* VSn2 in I4/mcm, (101) surface, 4.1 Å film: GGA-PBEsol WF 4.29 eV
* orthorhombic zinc silicon nitride, point defect Ni_Si, sublattice concentration 1/8: r²SCAN unit-cell edge length a 5.269 Å, lattice parameter b 6.242 Å, unit-cell parameter c 5.052 Å, doped-site bond distance d_avg, averaged over the 4 nearest neighbours 1.866 Å, change in cell volume per atom 1.067 %
* lithium peroxide(112̄0) slab in P6̄m2, no. 187, 6.2 Å thick layer: GGA-PBEsol ionization energy 3.68 eV
* ZrTa₈Nb₂, slab model of the (001) surface, about 7 Å thick, orientation given in the ordered crystal's axes, with vanadium in place of the outermost tantalum: HSE WF 3.82 eV